DFT results

We ran PBEsol on the (100) face of CuCa2O2Cl2 (I4/mmm) (7.7 Å thick) and found that its surface energy is 0.77 J/m2.
When the (001) surface of Sc2AlN3 (C2/m) (11.8 Å film) is calculated with r2SCAN, the surface energy is 2.17 J/m2.
We ran PBE on the (010) face of PtZrGe2 (Pmn21) (6.2 Å thick) (remark: doubtful: it includes the strain energy of another functional's geometry) and found that its surface energy is 1.09 J/m2.
When the (11-20) face of W2TaC3 (P-6m2) (7.3 Å thick) is calculated with PET-OMat-S (machine-learned potential), the surface energy is 3.31 J/m2.
When the (11-20) surface of Si2CGe (R3m) (6.8 Å film) is calculated with PBE+D3(BJ) (remark: doubtful: it includes the strain energy of another functional's geometry), the surface energy is 0.75 J/m2.
When the (100) face of PdPtTi2Si2 (Pmn21) (3.8 Å thick) is calculated with optB86b-vdW (remark: doubtful: it includes the strain energy of another functional's geometry), the surface energy is 2.30 J/m2.
We ran r2SCAN on the (010) face of SnPb2S2Se (Cm) (4.3 Å thick) (remark: doubtful: it includes the strain energy of another functional's geometry) and found that its surface energy is 0.19 J/m2.
When the (010) face of BiSb3S2Te4 (Cm) (8.3 Å thick) is calculated with LDA, the surface energy is 0.41 J/m2.